Formula  Case  Theory  Remark  Result
gas-phase reaction Y(dmap)3 + H2O → Y(OH)(dmap)2 + Hdmap  dmap: 1-dimethylamino-2-propoxo  PBE0-D3(BJ)  not checked against measurements  ΔH_rxn at 298 K 42.2 kJ mol⁻¹; entropy change of the reaction at 298 K and 1 bar 67 J/(mol K)
gas-phase reaction TaBr5 + H2O → TaBr4(OH) + HBr  -  ωB97M-V//PBE0-D3(BJ)  not checked against measurements  ΔH_rxn at 298 K -12.4 kJ mol⁻¹; reaction free energy at 298 K and 1 bar -16 kJ mol⁻¹; reaction free energy at 500 K and 1 bar -20 kJ mol⁻¹; reaction free energy at 700 K and 1 bar -24 kJ mol⁻¹
gas-phase reaction MoO2Cl → MoOCl + O  -  rev-vdW-DF2//PBE0-D3(BJ)  not checked against measurements  Δ_rH(298 K) 684.8 kJ mol⁻¹
gas-phase reaction Si(CH3)3(N(C(CH3)(NCH(CH3)2))(CH(CH3)2)) → Si(CH3)3(N(C(CH3)(N))(CH(CH3)2)) + CH3CHCH3  -  ωB97M(2)//PBE0-D3(BJ)  not checked against measurements  Δ_rH(298 K) 324.9 kJ mol⁻¹
the gas-phase reaction SiEt4 + HF → SiEt3F + C2H6  -  ωB97M-V//PBE0-D3(BJ)  -  ΔH_rxn at 298 K -151.5 kJ mol⁻¹; reaction free energy at 298 K and 1 bar -158 kJ mol⁻¹; reaction free energy at 500 K and 1 bar -163 kJ mol⁻¹; reaction free energy at 700 K and 1 bar -168 kJ mol⁻¹
the gas-phase reaction AlH(CH3)Br → Al(CH3) + HBr  -  PBE0-D3(BJ)  the same calculation in ωB97M-V missed its lab check  Δ_rH(298 K) 273.8 kJ mol⁻¹; Δ_rS(298 K, 1 bar) 117 J/(mol K)
gas-phase reaction Al(N(CH3)2)2(iPr-amd) → AlH(N(CH3)2)(iPr-amd) + CH3NCH2  iPr-amd: N,N'-diisopropylacetamidinate  r2SCAN-D4//PBE0-D3(BJ)  not checked against measurements  Δ_rH(298 K) 170.2 kJ mol⁻¹
gas-phase reaction BH2(OtBu) → BH2(OH) + Me2C=CH2  -  ωB97M-V//PBE0-D3(BJ)  not checked against measurements  ΔH_rxn at 298 K 65.0 kJ mol⁻¹; reaction free energy at 298 K and 1 bar 13 kJ mol⁻¹; reaction free energy at 500 K and 1 bar -22 kJ mol⁻¹; reaction free energy at 700 K and 1 bar -56 kJ mol⁻¹
gas-phase reaction SnH3(iBu) → SnH4 + Me2C=CH2  -  CCSD(T)//PBE0-D3(BJ)  not checked against measurements  ΔH_rxn at 298 K 87.3 kJ mol⁻¹
gas-phase reaction Ta(OMe)5 + H2 → TaH(OMe)4 + MeOH  -  ωB97M(2)//PBE0-D3(BJ)  not checked against measurements  ΔH_rxn at 298 K 120.3 kJ mol⁻¹
the gas-phase reaction BMe2(NEt2) → BHMe2 + EtN=CHMe  -  ωB97M-V//PBE0-D3(BJ)  not checked against measurements  ΔH_rxn at 298 K 208.9 kJ mol⁻¹; reaction free energy at 298 K and 1 bar 151 kJ mol⁻¹; reaction free energy at 500 K and 1 bar 111 kJ mol⁻¹; reaction free energy at 700 K and 1 bar 71 kJ mol⁻¹
silyl-transfer reaction SnCl4 + SiHCl3 → Sn(SiCl3)Cl3 + HCl in the gas phase  -  PBE0-D3(BJ)//ωB97X-D3(BJ)  not checked against measurements  Δ_rH(298 K) 39.6 kJ mol⁻¹